| Compound | Space group | System | Functional | Remark | Result | lab value |
|---|---|---|---|---|---|---|
| TlSbO$_3$ | R$\bar{3}$ | neutral O vacancy, 30-atom supercell, elemental reference states | TM | doubtful: it includes the strain energy of another functional's geometry | defect formation energy 3.77 eV | - |
| In$_7$P$_5$As$_2$ | P1 | neutral P vacancy (site 1 of 5), 28-atom supercell, elemental reference states | r²SCAN-L | doubtful: it includes the strain energy of another functional's geometry | defect formation energy 2.61 eV | - |
| Y$_2$AgSe | Cmcm | (110) face, t$_{film}$ = 3.9 Å | r2SCAN meta-GGA | - | average DOS within approximately ±0.2 eV of the Fermi level 1.071 states/eV per atom | - |
| Ta3W2Mo | Cmmm | (010) surface, 13.6 Å film | HSE06 hybrid DFT | - | average DOS within approximately ±0.2 eV of the Fermi level 0.657 states/eV per atom | - |
| PtNi3Al4 | I4/mmm | - | r²SCAN+rVV10 | - | average DOS within approximately ±0.4 eV of the Fermi level 0.423 states/eV per atom | - |
| chalcopyrite CdSnAs2 | I-42d | Mn substituting for Cd, 1 in 8 | DFT (PBEsol) | - | substitution energy 0.79 eV | - |
| Ca$_3$InN$_3$ | Cmcm | neutral N self-interstitial, 28-atom supercell, elemental reference states | WC | doubtful: it includes the strain energy of another functional's geometry | defect formation energy 0.76 eV | - |
| SrBe$_2$PAs | I4mm | - | TASK | - | electron band mass 0.28 m0 | - |
| body-centered cubic Ta | - | (001) face, t$_{film}$ = 4.9 Å | DFT (PBEsol) | - | surface energy 2.75 J/m² | Ta (Im-3m): mean surface energy 2.5 J/m² (solid-vapor, at the melting point) |
| ordered Mg$_{0.25}$Hg$_{0.75}$S | P$\bar{4}$m2 | - | vdW-DF2 | - | average volume per atom 28.0 Å³/atom | - |
| In2AsBi | I-42d | (110) surface, 4.6 Å film | TASK | - | calculated band-gap energy 1.78 eV | - |
| ordered Ta$_2$Ge$_{0.5}$Si$_{0.5}$ | P4/mcc | - | DFT (PBEsol) | - | average volume per atom 16.2 Å³/atom | - |
| In3Ga2P2As3 | Cm | (010) surface, 4.1 Å film | HSE06 hybrid DFT | - | surface energy 0.48 J/m² | - |
| Ru$_2$B$_3$ | P6$_3$/mmc | Ni substituting for Ru, site fraction 1/16 | r2SCAN meta-GGA | - | average DOS within approximately ±0.4 eV of the Fermi level 0.219 states/eV per atom | - |
| Fe$_2$O$_3$ | R$\bar{3}$c | Te substituting for Fe, site fraction 1/16 | HISS | - | net spin magnetic moment per cell 72 μB; maximum spin magnetic moment on a single atom 4.239 μB | - |
| Nb2MnSi2 | P4/mbm | - | DFT (PBEsol) | not the ground state | average DOS within approximately ±0.4 eV of the Fermi level 0.583 states/eV per atom; spin polarisation of the electronic states near the Fermi level -10.26 %; maximum spin magnetic moment on a single atom 2.293 μB | - |
| YCo$_2$P$_2$ | P$\bar{3}$m1 | neutral Co vacancy, 30 atoms per supercell | r2SCAN meta-GGA | - | average DOS within approximately ±0.4 eV of the Fermi level 0.643 states/eV per atom | - |
| Cr$_3$N | P6$_3$22 | (11$\bar{2}$0) face, t$_{film}$ = 4.6 Å | DFT (PBEsol) | doubtful: this method may have relaxed the cell to another structure than the given one | average DOS within approximately ±0.2 eV of the Fermi level 0.785 states/eV per atom | - |
| KTeOF$_3$ | P2$_1$ | vanadium substituting for Te, site fraction 1/4 | HSE06 hybrid DFT | - | calculated HOMO-LUMO gap 4.290 eV; net spin magnetic moment per cell 1 μB; maximum spin magnetic moment on a single atom 0.783 μB | - |
| ordered NbSe$_{1.75}$S$_{0.25}$ | P3m1 | - | DFT-LDA | doubtful: it includes the strain energy of another functional's geometry | enthalpy of mixing ΔH$_{mix}$ from the P$\bar{3}$m1 end members NbSe$_2$ and NbS$_2$ 0.998 meV per atom | - |
| Hf$_2$ZrIr$_9$ | P4/mmm | Pd substituting for Ir (site 3 of 4), doped with 2.78% palladium | DFT (PBEsol) | - | average DOS within approximately ±0.4 eV of the Fermi level 0.718 states/eV per atom | - |
| HfTi3Bi2P2 | P3m1 | (11-20) surface, 9.2 Å film | r2SCAN meta-GGA | - | surface energy 1.46 J/m² | - |
| Ca$_3$YHf$_2$As$_6$ | C2/m | neutral Hf vacancy, 36-atom supercell, elemental reference states | DFT (PBEsol) | - | defect formation energy 6.21 eV | - |
| TiPtAl$_5$ | P4/mmm | neutral Al vacancy (12-fold site), 28 atoms per supercell | vdW-DF-cx | - | average DOS within approximately ±0.4 eV of the Fermi level 0.445 states/eV per atom | - |